Simulation summary

Compound & Case & Theory & Remark & Result \\
\hline
bare Mo(110) & C atom (bonded to H and 2 O, and to Mo of the surface) of intact adsorbed HCOOH, coverage 0.89 per nm² & PBEsol ΔSCF on r²SCAN+rVV10 geometries & - & core-level C 1s binding energy (from the Fermi level, calibrated to one measured line) 286.26 eV \\
bare (0001) face of ruthenium & reaction Hf(NMe2)4 → C8H23HfN4* + H* (by C-H scission; Hf(NMe2)4 = tetrakis(dimethylamido)hafnium) at a full inhibitor layer of 3-hexyne (bound by hexyne → C6H9* + ½ H2; 3.2 per nm²), cell footprint 1.57 nm², gas pressure set to 10 Pa & transition-state theory on optB88-vdW//r²SCAN+rVV10 & not checked against measurements; with estimated vibrations & Arrhenius activation energy of the reaction from the adsorbed state (250 °C) 1.83 eV; log10 of the rate constant of the reaction from the adsorbed state in s⁻¹ (250 °C) -9.0; log10 of the reaction probability per collision (250 °C) -18.9 \\
free-standing β-Ga$_2$O$_3$ (001) slab (C2/m phase) with 6 cation layers & clean surfaces, biaxial strain ε = -2%, indices of the 12.2 × 3.0 × 5.8 Å bulk cell & r²SCAN+rVV10 & not checked against measurements & mean bond length in cation layer 1 (counted from the surface, mean of both faces) 1.878 Å; mean bond length in cation layer 2 (counted from the surface, mean of both faces) 1.902 Å; mean bond length in cation layer 3 (counted from the surface, mean of both faces) 1.928 Å \\
Hf$_{0.5}$Zr$_{0.5}$O$_2$-on-SiO$_2$ dielectric stack on the (001) surface of silicon & Zr atom (bonded to 7 O at 1.96 to 2.42 Å; 0.3 Å into the amorphous SiO2 from the SiO2/Hf0.5Zr0.5O2 interface nearest the channel's lower face) in a stack & HSE & one small model of the interface & intrinsic-atomic-orbital (IAO) charge of Zr (ground state) 1.66 e \\